First-principles data

intermetallic YSn in Cmcm, orthorhombic by DFT (r2SCAN) -> plasma frequency 3.66 eV, v<sub>F</sub>,rms 5.11 ×10⁵ m/s, ρ<sub>0λ</sub> product 20.1 ×10⁻¹⁶ Ω m², ω<sub>p</sub>,min 2.20 eV, largest principal value of ω<sub>p</sub> 5.20 eV, ρλ product along the best axis 9.76 ×10⁻¹⁶ Ω m²
Na<sub>2</sub>CeSbTe<sub>4</sub> in P2/m, monoclinic by r²SCAN+rVV10 -> shortest Sb–Te bond length 3.09 angstrom, shortest Ce–Te bond length 3.18 angstrom, shortest Na–Te bond length 3.19 angstrom
intermetallic Ni<sub>2</sub>Rh in P2<sub>1</sub>/m, monoclinic by DFT (r2SCAN) -> ⟨V<sub>Bader</sub>⟩(Ni) 10.7 Å3, ⟨V<sub>Bader</sub>⟩(Rh) 14.2 Å3
intermetallic Nb<sub>3</sub>W<sub>2</sub>Mo<sub>2</sub> in P-1, triclinic by DFT (r2SCAN) -> ε′(633 nm) -4.7, Im(ε) at 633 nm 25
CsScVBr6 in P312 by r²SCAN+U+rVV10 -> effective density of states in the valence band at 300 K 1.2e+21 cm^-3, energy offset ΔE to the next same-spin valence band 0.00 eV, energy separation between the spin-up and spin-down valence-band maxima 1.59 eV
cadmium iron iodide (CdFe<sub>2</sub>I<sub>8</sub>) in C2/m, monoclinic by r²SCAN+U+rVV10 -> V/N 38.9 Å^3/atom
zinc antimonide (ZnSb<sub>2</sub>) in P2<sub>1</sub>/c, monoclinic by r²SCAN+rVV10 -> electron effective mass m<sub>n</sub>* (density of states) 0.23 m_e, CB effective density of states at 300 K 2.7e+18 cm^-3, energy difference between the first and second conduction bands 0.00 eV, effective mass of holes 0.24 m_e, hole density-of-states effective mass 0.80 m_e, effective density of states in the valence band at 300 K 1.8e+19 cm^-3
magnesium carbide (Mg<sub>2</sub>C) in Fm-3m, cubic by DFT (r2SCAN) -> ⟨V<sub>Bader</sub>⟩(Mg) 5.7 Å3, ⟨V<sub>Bader</sub>⟩(C) 28.5 Å3
ordered ScHf<sub>2.5</sub>Zr<sub>2.5</sub> in C2/m, monoclinic by DFT (r2SCAN) -> E<sub>form</sub> 0.08 eV atom⁻¹
NaLi2AlH6 in R3 by DFT (r2SCAN) -> V/N 9.5 Å^3/atom
potassium silver tin selenide (K<sub>3</sub>AgSn<sub>3</sub>Se<sub>8</sub>) in P4/nbm, tetragonal by r²SCAN+rVV10 -> electron effective mass 0.57 m_e
NaZn13-type LaCu<sub>13</sub> by DFT (r2SCAN) -> E<sub>form</sub> -0.08 eV atom⁻¹
NbPd14In in P4/mmm by DFT (r2SCAN) -> reflectance at a wavelength of 450 nm 63 %, reflectance at a wavelength of 550 nm 68 %, reflectance at a wavelength of 633 nm 69 %, reflectance at a wavelength of 650 nm 70 %
Sr3Rh4Zn2 in C2/m by DFT (r2SCAN) -> net magnetization 0.04 Bohr magnetons per atom
yttrium zirconium fluoride (YZr<sub>3</sub>F<sub>15</sub>) in P-1, triclinic by DFT (r2SCAN) -> electron effective mass m<sub>n</sub>* (density of states) 11 m_e, CB effective density of states at 300 K 8.6e+20 cm^-3, energy difference between the first and second conduction bands 0.00 eV, effective mass of holes 22 m_e, hole density-of-states effective mass 12 m_e, effective density of states in the valence band at 300 K 1e+21 cm^-3
MgB<sub>4</sub>O<sub>7</sub> in Cmcm, orthorhombic by hybrid DFT (HSE06) -> theoretical smallest direct gap 9.06 eV, theoretical electronic band gap E<sub>g</sub> with SOC included 8.93 eV
intermetallic MoIr in P4/mmm, tetragonal by DFT (r2SCAN) -> Mo-site V<sub>zz</sub> 1.12 ×10²¹ V/m², electric field gradient asymmetry η at the molybdenum nucleus 0.00, absolute value of the nuclear quadrupole coupling constant of molybdenum 0.598 MHz, Mo NQR frequency ν<sub>NQR</sub> (highest line) 0.179 MHz
intermetallic MnCu<sub>2</sub>Al<sub>3</sub> in P4/mmm, tetragonal by DFT (r2SCAN) -> absolute value of the nuclear quadrupole coupling constant of copper 4.90 MHz, Cu NQR frequency ν<sub>NQR</sub> (highest line) 2.45 MHz
BaAg<sub>2</sub>CuV<sub>2</sub>O<sub>8</sub> in P-1, triclinic by DFT (r2SCAN) -> hole effective mass at 5 degrees from the direction perpendicular to the bc plane 7.8 m_e, hole effective mass m<sub>h</sub>* at 2° from [010] 24 m_e
Ca3IrCu in Pmmn by DFT (r2SCAN) -> Ca 3d partial density of states at the Fermi level per eV per Ca atom 0.21, Ir 5d partial density of states at the Fermi level per eV per Ir atom 0.24, Cu 3d partial density of states at the Fermi level per eV per Cu atom 0.061
Nb2WSeS5 in Cm by r²SCAN+rVV10 -> Nb 4d partial density of states at the Fermi level per eV per Nb atom 1.27, W 5d partial density of states at the Fermi level per eV per W atom 1.17, Se 4p partial density of states at the Fermi level per eV per Se atom 0.22, S 3p partial density of states at the Fermi level per eV per S atom 0.19
Ba<sub>2</sub>CrHO<sub>3</sub> in Immm, orthorhombic by r²SCAN shifted to the HSE06 gap -> theoretical absorption edge offset above E<sub>g</sub> 0.73 eV, E<sub>onset</sub> (direct absorption, α = 10/μm) 3.27 eV, direct optical absorption coefficient α at λ = 589 nm 0.00 per μm, theoretical maximum power conversion efficiency of a 0.5 μm thick solar cell from direct absorption 2.4 %
RuSnLi4O6 in C2 by hybrid DFT (HSE06) -> theoretical energy gap 2.03 eV
intermetallic Sc<sub>3</sub>Zr in P2<sub>1</sub>/m, monoclinic by DFT (r2SCAN) -> E<sub>form</sub> 0.00 eV atom⁻¹